compound & space group & theory & result \\
\hline
Ra2PbFeO6 & I4mm & r²SCAN & theoretical density 9.11 g/cm3; formation energy with respect to competing phases 54 meV per atom; atomization energy per atom 4.71 eV atom⁻¹ \\
Cu4Mn3ThO12 & Im-3 & r²SCAN & theoretical density 7.01 g/cm3; atomization energy per atom 4.93 eV atom⁻¹; DOS at the Fermi level 0.345 per eV per atom \\
LiZn4As3 & R-3m & r²SCAN & theoretical density 5.38 g/cm3; formation energy with respect to competing phases 29 meV per atom; atomization energy per atom 2.35 eV atom⁻¹ \\
Na3Pb5 & I4122 & r²SCAN & theoretical density 7.98 g/cm3; formation energy with respect to competing phases 23 meV per atom; atomization energy per atom 2.36 eV atom⁻¹; DOS at the Fermi level 0.41 per eV per atom \\
BaZnSn2S6 & P1 & r2SCAN+rVV10 & theoretical density 4.18 g/cm3; formation energy with respect to competing phases 61 meV per atom; atomization energy per atom 3.91 eV atom⁻¹ \\
Mn2F7 & C2 & r2SCAN+rVV10 & theoretical density 3.84 g/cm3; atomization energy per atom 4.18 eV atom⁻¹ \\
Li3PS4 (lithium thiophosphate) & Cmc21 & r2SCAN+rVV10 & theoretical density 1.91 g/cm3; formation energy with respect to competing phases 35 meV per atom; atomization energy per atom 3.63 eV atom⁻¹ \\
marcasite lithium superoxide & - & r2SCAN+rVV10 & theoretical density 2.46 g/cm3; formation energy with respect to competing phases 30 meV per atom; atomization energy per atom 3.48 eV atom⁻¹ \\